First-principles data

1. isolated Mn⁰–Cu⁰ atom pair, lowest state identified, atoms colliding head-on, vs. initial relative kinetic energy: scalar-relativistic MP2 (remark: not checked against measurements; less sure, as one determinant describes the pair poorly) minimum internuclear distance at a collision energy of 100 eV 0.943 Å, minimum internuclear distance at a collision energy of 1000 eV 0.523 Å
2. non-crystalline SiO2 with 4.1 surface OH groups per square nanometer, reaction O-H* + Mo(NMe2)4 → O-Mo(NMe2)3* + HNMe2 (Mo(NMe2)4 = tetrakis(dimethylamido)molybdenum) at a full inhibitor layer of (dimethylamino)trimethylsilane (bound by SiMe3(NMe2) + H* → SiC3H9* + C2H7N; 2.8 per nm²), less one molecule per cell,, 1.45 nm² supercell, gas pressure 10 Pa: transition-state theory on HSE06-D3(BJ)//r2SCAN+rVV10 (remark: not checked against measurements; from a constrained structure, not a true saddle; its electronic state is in doubt; one patch of a glass that a learned potential made; the slab has a lower form; with estimated vibrations) common logarithm of the net per-site reaction rate in s⁻¹ at 150 °C, competition from other reactions ignored -9.7, common logarithm of the net per-site reaction rate in s⁻¹ at 250 °C, competition from other reactions ignored -8.8, common logarithm of the net per-site reaction rate in s⁻¹ at 350 °C, competition from other reactions ignored -8.1
3. c-Si, K_i, q = +1, defect density 1×10²⁰ cm⁻³, without phonon-carrier scattering: PBEsol (partly with r2SCAN force constants) + T-matrix and Boltzmann transport (remark: the same calculation in r2SCAN missed its lab check on dopants that give free carriers) defect contribution to the mean phonon scattering rate at 1 THz 0.13 ns⁻¹, defect contribution to the mean phonon scattering rate at 1.5 THz 0.80 ns⁻¹, defect contribution to the mean phonon scattering rate at 2 THz 3.3 ns⁻¹, defect contribution to the mean phonon scattering rate at 3 THz 56 ns⁻¹, defect contribution to the mean phonon scattering rate at 4 THz 110 ns⁻¹, defect contribution to the mean phonon scattering rate at 6 THz 190 ns⁻¹
4. Cu (space group #225), N_i, P_NH3 = P_H2 = 1 bar, solid solution only, compounds not considered: DFT-r2SCAN (remark: this method missed its lab check on heats of solution) common logarithm of the equilibrium N-to-host atom ratio in solid solution at 100 °C -34.3, common logarithm of the equilibrium N-to-host atom ratio in solid solution at 400 °C -18.5, common logarithm of the equilibrium N-to-host atom ratio in solid solution at 800 °C -10.9
5. BAs (space group #216), intrinsic-type stacking fault on the (111) plane, n-type, carrier concentration 2×10²⁰ cm⁻³: HSE06 on r2SCAN geometries (remark: not checked against measurements) planar fault energy 58.3 mJ/m²
6. free-standing (112) slab of tetragonal (P42/nmc) ZrO2 with 8 cation layers, +1.5% biaxially strained bare slab, indexed to a 3.6 × 3.6 × 5.2 Å cell: HSE06 on r2SCAN+rVV10 geometries (remark: this method missed its lab check; it may have no barrier to the lower form; only metastable; the k-mesh can miss a band edge) average bulk-referenced IP of the two surfaces 7.72 eV
7. gaseous MeCH=NH, name: ethanimine: ωB97X-D3(BJ) shortest C–H bond length 1.090 Å, length of the longest C–H bond 1.099 Å, distance between the C atoms 1.497 Å, distance between bonded carbon and nitrogen atoms 1.266 Å, distance between bonded nitrogen and hydrogen atoms 1.020 Å
8. gas-phase reaction Zr(CH3O)(MeCp)2(CH3) → Zr(MeCp)2(CH3) + CH3O: rev-vdW-DF2//PBE0-D3(BJ) (remark: not checked against measurements) heat of reaction, ΔH, at 298 K 420.9 kJ mol⁻¹
9. Ti2Rh6B (space group #225), r²SCAN geometry: HSE06 + Boltzmann transport with a constant mean free path (remark: the same calculation in r2SCAN missed its lab check) ordinary Hall coefficient R0 in the weak-field limit at 295 K (negative for electron-like carriers) -0.087 ×10⁻¹⁰ m³/C
10. CH3CH2CH2* → CH3CHCH2* + H* on the Si-terminated CoSi2(111) surface: rev-vdW-DF2 (remark: not checked against measurements) reaction energy with each species adsorbed separately 0.52 eV
11. Y in place of Hf at the 180° domain wall on (010) in polar orthorhombic (Pca21) Hf0.5Zr0.5O2, with the tetragonal pattern kept and the polar layers in register, cations ordered in planes that alternate along c, charge -1, defect at (0, 0, 0) of the non-polar parent's cell, one defect per 53 Å² of wall, wall moving with oxygen staying in its cation tetrahedron: LDA on r2SCAN+rVV10 geometries (remark: not checked against measurements; uncorrected for its images' field, which can attract the wall) Ea for domain-wall motion past the defect (overall, easy direction) 0.410 eV, largest overall uphill energy for the domain wall to get past the defect, harder of the two directions 0.541 eV
12. amorphous InGaZnO4 (cooled at 270 K/ps), O atom (bonded to 3 In; 2.89 Å from the defect) at interstitial H (charge +1; as a hydroxyl; nearest metals Ga at 2.4 Å, Ga at 2.6 Å, In at 2.7 Å, In at 2.8 Å and Ga at 2.9 Å): LAK on r2SCAN geometries (remark: such values missed their lab check; a learned potential made the glass) ¹⁷O C_Q 3.98 MHz
13. zinc-blende InP (space group #216), C_P, -1 charge state, Td symmetry: DFT-r2SCAN C–In separation averaged over 4 neighbours of the defect's carbon atom (64-site supercell, single-k-point sampling) 2.231 Å, net μ_spin 0 μB
14. an O vacancy with added NH near the interface of amorphous Al2O3 on amorphous InGaZn4O7, 0.2 Å into the amorphous Al2O3 from interface 1: DFT-HSE06 (remark: one site in one model; shallow levels aren't counted; the passivant doesn't stay bonded at the defect) preferred charge state for a Fermi level at the valence band top of amorphous InGaZn4O7 2 e, stable charge q with the Fermi energy at the amorphous InGaZn4O7 conduction-band edge 0.00 e
15. Σ5 [001] symmetric tilt GB with (210) boundary plane in fcc Au: RPBE (remark: not checked against measurements) work of separation per unit area 0.92 J/m^2
16. (Zn, Mo) co-doped layered hexagonal GaN with 6.25% Zn and 2.08% Mo on the cation sites, layers held flat, zero external stress, random alloy modelled by one Ga44Zn3MoN48 SQS: DFT-r2SCAN (remark: not checked against measurements) unit-cell parameter a 3.308 Å, unit-cell edge c 4.761 Å
17. CH3N(CH)CH on Mo(110): rev-vdW-DF2 adsorbate net charge from Bader charge analysis -1.12 e, work function change upon adsorption at one adsorbate per 1.12 nm² -0.69 eV, harmonic ν_max of the adsorbate 3047 cm⁻¹
18. baddeleyite-type HfO2, Na_i: DFT-HSE06 (remark: this charge state isn't settled) nearest-neighbour Na–O distance, charge state -1 2.04 Å
19. yttrium- and tungsten-doped TiO2 anatase (2 Y and 1 W in place of titanium in 8 formula units), space group P1, fully optimized lattice, most stable atomic arrangement found, axes referred to ideal anatase with a ≤ b: DFT (LDA) (remark: the same calculation in r2SCAN+rVV10 missed its lab check; the anatase cell is partly reconstructed; the cell is polar, so this may be a frozen ferroelectric's response) soft phonon frequency for polarization along a 473 cm⁻¹, soft-mode frequency ωs in the b direction 36 cm⁻¹, wavenumber of the soft transverse optical phonon polarised along c 36 cm⁻¹, ratio of the soft-mode dielectric strength to the ionic permittivity along a 0.09, b-axis soft-mode contribution normalized to the b-axis ionic dielectric constant 0.77, soft-mode fraction of the ionic dielectric constant along c 0.12
20. bare Cu(111) versus methylated amorphous SiO2 (a model of SiOCH), with 2.8 Si-CH3 and 1.4 OH per nm², initial uptake of bis(cyclopentadienyl)ruthenium after the inhibitor bis(dimethylamino)dimethylsilane (100 Pa; a full layer wherever it stays), gas-phase precursor at a pressure of 10 Pa: transition-state theory on rev-vdW-DF2//r2SCAN+rVV10 (no better than guessing on published processes) (remark: this method missed its lab check on sticking probabilities; first steps on ideal surfaces, not a film's selectivity; one patch of a glass that a learned potential made; the slab may have a lower form; this approach missed its lab check on selectivity; uptake on Cu(111) may be too high) decadic logarithm of the uptake rate ratio r(Cu(111))/r(SiOCH) at 150 °C 21.6, decadic logarithm of the uptake rate ratio r(Cu(111))/r(SiOCH) at 250 °C 16.6, decadic logarithm of the uptake rate ratio r(Cu(111))/r(SiOCH) at 350 °C 13.3
21. the gas-phase dissociation Mo(MeCp) → Mo + MeCp: B2GP-PLYP-D3(BJ)//ωB97X-D3(BJ) (remark: not checked against measurements) bond dissociation energy D_0 2.37 eV
22. non-crystalline Si3N4 with 4.3 surface NH2 and 4.3 surface NH per square nanometer, reaction N-[C4H8O]* + Ru(EtCp)2 → N-Ru(EtCp)* + [C4H8O]EtCp* (Ru(EtCp)2 = bis(ethylcyclopentadienyl)ruthenium) at a full inhibitor layer of butanal (bound by butanal → C4H8O*; 0.9 per nm²), 1.16 nm² supercell, gas pressure 10 Pa: transition-state theory on HSE06-D3(BJ)//r2SCAN+rVV10 (remark: not checked against measurements; a structure isn't fully relaxed; from a constrained structure, not a true saddle; its edge-sharing tetrahedra may be unusually reactive; one patch of a glass that a learned potential made; the final products' energy is unknown; the slab has a lower form; with estimated vibrations) common logarithm of the net per-site reaction rate in s⁻¹ at 150 °C, competition from other reactions ignored -63.2, common logarithm of the net per-site reaction rate in s⁻¹ at 250 °C, competition from other reactions ignored -51.3, common logarithm of the net per-site reaction rate in s⁻¹ at 350 °C, competition from other reactions ignored -43.3
23. Σ19 (331)[1-10] symmetric tilt grain boundary in diamond-cubic C: DFT-r2SCAN (remark: from thin grains and few k-points, so it can be tenths of an eV off) highest occupied level vs. bulk VBM -0.14 eV, lowest empty level relative to the bulk CBM -0.47 eV
24. adsorbate-free Co(0001) surface, ordered monolayer of the amine C4H11N (R-NH2 → RNH2*, R = butyl), areal density 5.44 nm⁻², 2-molecule supercell: optB88-vdW on rev-vdW-DF2 geometries (remark: this kind of calculation missed its lab check; such changes were mostly too negative; noisy by about 0.05 eV) overlayer-induced change in work function ΔW -3.16 eV